Computed values

At the r2SCAN+rVV10 on r2SCAN geometries level, one impact of a neutral 50 eV Ar atom on amorphous SiO2 with 1.4 free OH per nm² (incident at 30° from the normal, on a line that passes 1.65 Å from O 0.6 Å below the top and 1.90 Å from Si 1.2 Å below the top, slab at 0 K, at the moment of the greatest force on the projectile) (remark: not checked against measurements; one trajectory, not a mean; a learned potential made the glass) shows a potential energy (relative to the slab at rest and the projectile far away) of 22.18 eV.
According to r2SCAN+rVV10 on r2SCAN geometries, one impact of a neutral 25 eV Ar atom on a-Al2O3 with F (reconstructed) (θ = 0°, impact point 0.1 Å from the uppermost Al atom, impact parameter 0.84 Å to an F at +1.3 Å and 0.10 Å to an Al at 0 Å relative to the top, Ts = 0 K, at the instant of maximum projectile force) (remark: not checked against measurements; one trajectory, not a mean; a learned potential made the glass) has a potential energy (relative to the slab at rest and the projectile far away) of 6.59 eV.
According to RPBE on r2SCAN geometries, one impact of a neutral 25 eV H atom on silicon (100) (clean p(2×2) buckled-dimer starting surface, added fluorine coverage 13.5 nm⁻²) (incidence along the normal, impact parameter b = 1.30 Å to F at height 0.8 Å above the top and b = 1.50 Å to F at height 0.6 Å above the top, aimed 0.1 Å from the highest Si atom, slab at 0 K, at maximum projectile force) (remark: not checked against measurements; the pseudopotentials make the closest collision's repulsion too low; one trajectory, not a mean) has a potential energy (relative to the slab at rest and the projectile far away) of 24.37 eV.
At the PBEsol on r2SCAN geometries level, one impact of a neutral 25 eV Ar atom on β-Si3N4(0001) terminated by 6.0 NH2 and 6.0 NH per nm², dosed with 2.7 HCl per nm² (incident along the normal, on a line that passes 1.67 Å from Cl 1.9 Å above the top and 1.51 Å from H 0.5 Å above the top, slab at 0 K, at the moment of the greatest force on the projectile) (remark: not checked against measurements; one trajectory, not a mean) shows a potential energy (relative to the slab at rest and the projectile far away) of 8.44 eV.
According to PBEsol on r2SCAN geometries, one impact of a neutral 25 eV Ar atom on initially bare W(110) after adding 14.2 F per nm² (incident along the normal, aimed at a point 0.1 Å from the middle of the widest gap between the top atoms, on a line that passes 1.92 Å from F 1.6 Å above the top and 1.74 Å from F 1.2 Å above the top, slab at 0 K, at the moment of the greatest force on the projectile) (remark: not checked against measurements; one trajectory, not a mean) has a potential energy (relative to the slab at rest and the projectile far away) of 15.83 eV.
At the r2SCAN+rVV10 on r2SCAN geometries level, one impact of a neutral 25 eV Ar atom on free sheet of graphene (incident along the normal, on a line that passes 0.76 Å from C at the top and 0.86 Å from C at the top, slab at 0 K, at the moment of the greatest force on the projectile) (remark: not checked against measurements; one trajectory, not a mean) shows a potential energy (relative to the slab at rest and the projectile far away) of 13.37 eV.
At the r2SCAN+rVV10 on r2SCAN geometries level, one impact of a neutral 5 eV O atom on free monolayer of h-BN (incident along the normal, aimed at a point 0.1 Å from the highest B atom, on a line that passes 0.10 Å from B at the top and 1.38 Å from N at the top, slab at 0 K, at the moment of the greatest force on the projectile) (remark: not checked against measurements; one trajectory, not a mean) shows a potential energy (relative to the slab at rest and the projectile far away) of 3.03 eV.
At the PBEsol on r2SCAN geometries level, one impact of a neutral 25 eV Ar atom on GaN(0001) with three Cl for every four top Ga atoms (normal incidence, impact parameter 1.42 Å to Cl (1.8 Å above the top) and 0.16 Å to Ga (0.1 Å below the top), slab at 0 K, at the instant of peak force on the projectile) (remark: not checked against measurements; one trajectory, not a mean) shows a potential energy (relative to the slab at rest and the projectile far away) of 10.22 eV.